DFT results

When trigonal SrZn2As2 (P-3m1) is calculated with PET-OMAD-S (machine-learned potential), the volume is 21.8 Å³/atom.

When rutile-type PdF2 (P42/mnm) is calculated with DFT-PBEsol (remark: without LO-TO splitting), the highest zone-center phonon is 393 cm-1.

When cubic zinc sulfide (+2.4% (001) biaxial strain) is calculated with SevenNet-l3i5 (machine-learned potential), the energy relative to the unstrained cell is 5.568 meV/atom and the mean in-plane stress, positive in tension is 1.810 GPa.

When rhombohedral Hf2CB (R-3m) (in the Hf2CN lattice) is calculated with DFT-PBEsol, the resistivity at 300 K is 6.8 μΩ cm.

When Al2AsP (P-4m2) is calculated with PET-OMAD-S (machine-learned potential), the bulk modulus is 76 GPa.

We ran DFT-PBEsol on zinc-blende aluminum phosphide (ε_[001] = +1.6%, uniaxial) and found that its bulk modulus is 85 GPa. In experiments on unstrained AlP (F-43m), the bulk modulus is 95 GPa.

When GaBAsSb (R3m) (+0.8% biaxial strain in the (0001) plane) is calculated with DFT (r2SCAN), the lattice constant a is 3.887 Å, the lattice constant c is 19.07 Å, the density is 5.533 g/cm³, the mean distance to the nearest neighbour is 2.236 Å, the shortest distance from As to its first shell of neighbours is 2.083 Å and the longest distance from As to its first shell of neighbours is 2.083 Å.

We ran DFT-PBEsol on hcp Y (P63/mmc) and found that its resistivity at 300 K is 49.9 μΩ cm. As measured, it has a resistivity of 58.8 μΩ cm (hcp, 295 K).